Calculated properties

Q: What does r²SCAN give for an In atom (bonded to 6 O; 3.89 Å from the defect) at an O vacancy (charge 0; the missing O was bonded to 1 In, 1 Ga and 2 Zn; nearest metals Ga at 1.7 Å, In at 1.8 Å, Zn at 2.5 Å, Zn at 2.6 Å and Ga at 3.4 Å) in InGaZnO4 (amorphous, quench rate = 270 K/ps) (remark: such values missed their lab check, which had only other elements; a learned potential made the glass; the sign means little, as η is near 1)?
A: The quadrupole coupling constant C_Q of ¹¹⁵In is 180 MHz and the ηQ is 0.99.